Q: What does PBE+D3(BJ) give for the neutral Seᵢ defect in hexagonal Mo₃Se₈W (space group No. 187) (36-atom cell, from the pure elements)?
A: The defect formation enthalpy ΔHf is 2.4 eV.

Q: What does MACE-MPA-0 (machine-learned potential) give for monoclinic GeO₁₆Si₆Sn (space group No. 5)?
A: The formation energy is -2.6 eV per atom.

Task: estimate the PET-MAD-S 1.6 (machine-learned potential) result for tetragonal Ga₂LiSc₂ (space group No. 127).
Answer: cell volume per atom 19 Å³/atom

Task: estimate the PBE result for the (110) B2 CoFe surface (8.0 Å film).
Answer: surface energy 2.3 J m⁻²

Q: What does PET-OMat-S (machine-learned potential) give for a neutral In vacancy in InAlO3 (space group R3m) (35-atom cell, from the pure elements)?
A: The defect formation enthalpy ΔHf is 7.5 eV.

Task: estimate the PET-OMat-S (machine-learned potential) result for trigonal C₄PbSi₃ (space group No. 156).
Answer: cell volume per atom 12 Å³/atom

Q: What does PBEsol give for Al substituting for Co in CoF2 (space group P42/mnm) (under -1.6% of biaxial strain in the (001) plane, 1 in 8)?
A: The lattice parameter a is 4.542 Å, the unit-cell parameter c is 3.198 Å, the average distance from the dopant site to its 6 nearest neighbors is 1.821 Å and the relative change in volume per atom is -1.207 %.

Q: What does WC give for the (110) cubic CNb surface (11.0 Å film)?
A: The DOS near EF (about ±0.2 eV) is 0.384 states/eV per atom.

Q: What does PBEsol give for the Bi_{Ge} defect in tetragonal GeO₄Si (space group No. 109) (1 in 6) (remark: doubtful: it includes the strain energy of another functional's geometry)?
A: The substitution energy E_sub is 5.5 eV.

Q: What does PBE+D3(BJ) give for monoclinic AlGa₂In₃S₃Se₃ (space group No. 8)?
A: The formation energy is -0.6 eV per atom.

Task: estimate the PBE+D3(BJ) result for a sheet of 1T-PtSe2 (space group P-3m1) (4 layers) (remark: doubtful).
Answer: DOS near EF (about ±0.2 eV) 0.189 states/eV per atom

Task: estimate the r²SCAN+SOC result for the Zr_{Na} defect in cubic Cu₂Na (space group No. 227) (1 in 8).
Answer: DOS near EF (about ±0.4 eV) 0.363 states/eV per atom

Q: What does PET-OMat-S (machine-learned potential) give for the neutral V_{Pb} defect (next to 1 C) in trigonal C₂GePb₃ (space group No. 156) (24-atom cell, from the pure elements)?
A: The defect formation enthalpy ΔHf is -0.5 eV.

Q: What does SevenNet-l3i5+D3(BJ) (machine-learned potential) give for an ultrathin sheet of monoclinic Bi₂S₂Se (space group No. 6) (2 layers)?
A: The cleaving energy is 0.3 J m⁻².

Task: estimate the MACE-MPA-0+D3(BJ) (machine-learned potential) result for the neutral Brᵢ defect in tetragonal BrCs (space group No. 139) (under -1.5% of biaxial strain in the (001) plane, 32-atom cell, Br-rich).
Answer: defect formation enthalpy ΔHf -0.3 eV

Task: estimate the HSE03 result for HfO2 (space group Pca21).
Answer: computed largest energy gap near the Fermi level 5.760 eV and computed E_gap (HOMO-LUMO) 5.760 eV
In experiments on HfO2 (phase not stated), the band gap is 6.0 eV (gate dielectric).

Q: What does PET-OMat-S (machine-learned potential) give for the neutral V_{Si} defect (10-fold site) in rhombohedral CoGe₂Si₂Ti (space group No. 160) (24-atom cell, from the pure elements)?
A: The defect formation enthalpy ΔHf is 1.7 eV.

Task: estimate the r2SCAN result for Pt4GeSi3 (space group Pm) (remark: doubtful: it includes the strain energy of another functional's geometry).
Answer: formation energy -0.6 eV per atom

Q: What does r2SCAN give for monoclinic NbO₅Ta (space group No. 10)?
A: The computed largest energy gap near the Fermi level is 2.267 eV and the computed E_gap (HOMO-LUMO) is 2.267 eV.

Task: estimate the PBE result for the (100) orthorhombic CrO₃Y surface (space group No. 62) (5.6 Å film) (remark: not the ground state).
Answer: CBM depth below vacuum 3.4 eV

Task: estimate the LDA result for the neutral Gaᵢ defect in trigonal AlGaN₂ (space group No. 156) (32-atom cell, from the pure elements) (remark: doubtful: it includes the strain energy of another functional's geometry).
Answer: defect formation enthalpy ΔHf 9.0 eV

Q: What does rev-vdW-DF2 give for the neutral V_{Ag} defect in rhombohedral AgCrS₂ (space group No. 160) (28-atom cell, from the pure elements) (remark: doubtful: it includes the strain energy of another functional's geometry)?
A: The defect formation enthalpy ΔHf is 0.3 eV.

Q: What does HSE06+D3(BJ)-ATM give for an ultrathin sheet of orthorhombic ClGaTe (space group No. 58) (2 layers)?
A: The computed direct band gap is 3.280 eV.

Task: estimate the PBE+D3(BJ) result for the I_{S} defect (next to 3 Ta) in hexagonal S₄TaW (space group No. 187) (1 in 16).
Answer: DOS near EF (about ±0.4 eV) 0.254 states/eV per atom